r2SCAN+rVV10 predicts that LaCo$_{3}$Pd$_{2}$ (No. 65) (uniaxial [010] strain of -2%) has a density of states within about 0.2 eV of the Fermi level of 0.819 states/eV per atom, a spin polarisation near the Fermi level of -66.33 %, a largest spin moment on one atom of 1.929 μB, an energy relative to the unstrained cell of 2.247 meV/atom and a uniaxial stress, positive in tension of -2.304 GPa.
DFT (r2SCAN) gives PtSiP2 (P-4m2) a density of states within about 0.2 eV of the Fermi level of 0.266 states/eV per atom, a mean Fermi velocity of 6.294 10⁵ m/s, a Drude plasma energy (mean over directions) of 4.108 eV, a Drude plasma energy (in the basal plane) of 4.436 eV, a Drude plasma energy (along c) of 3.356 eV and a resistivity times mean free path, ρλ (mean over directions) of 20.14 10⁻¹⁶ Ω m².
MS2 predicts that SrRh2As2 (I4/mmm) (+2.4% uniaxial strain along [001]) has a density of states within about 0.2 eV of the Fermi level of 0.426 states/eV per atom, an energy relative to the unstrained cell of 2.521 meV/atom and a uniaxial stress, positive in tension of 1.609 GPa.
HLE17 predicts that Cu$_{2}$SnTe$_{3}$ (No. 44) has a density of states within about 0.2 eV of the Fermi level of 0.091 states/eV per atom.
LAK gives MoPt (Pmma) (+1% uniaxial strain along [001], other dimensions held) a density of states within about 0.2 eV of the Fermi level of 0.581 states/eV per atom, a mean Fermi velocity of 4.464 10⁵ m/s, an energy relative to the unstrained cell of 2.109 meV/atom and a uniaxial stress, positive in tension of 4.506 GPa.
DFT (PBEsol) gives Ti$_{3}$NbMoAl$_{3}$ (No. 99) a density of states within about 0.2 eV of the Fermi level of 1.121 states/eV per atom.
DFT (r2SCAN) predicts that TaNbRu$_{4}$Cu$_{2}$ (No. 139) has a density of states within about 0.2 eV of the Fermi level of 0.921 states/eV per atom.
hybrid DFT (HSE06) gives Ta2W2Ti (C2/m) a density of states within about 0.2 eV of the Fermi level of 0.730 states/eV per atom.
MS-B86bl predicts that Zr4P2Se3S (Pm) (-1.5% uniaxial strain along [100]) (remark: doubtful) has a density of states within about 0.2 eV of the Fermi level of 0.331 states/eV per atom.
hybrid DFT (HSE06) gives HfZr$_{2}$Al (No. 139) a density of states within about 0.2 eV of the Fermi level of 0.644 states/eV per atom and a mean Fermi velocity of 4.196 10⁵ m/s.
hybrid DFT (HSE06) gives Hf2Ir (I4/mmm) a density of states within about 0.2 eV of the Fermi level of 0.332 states/eV per atom and a mean Fermi velocity of 6.246 10⁵ m/s.
DFT (LDA) gives CaTiPd$_{2}$ (No. 123) (fixed CaTiNi$_{2}$ cell) a density of states within about 0.2 eV of the Fermi level of 0.983 states/eV per atom.